[PBE+D4] CsCl-type RbI (Pm-3m), (110) surface, 9.2 Å film: ionization potential = 4.9 eV [observed: RbI (Fm-3m): ionisation energy 7.12 eV (photoelectric threshold)]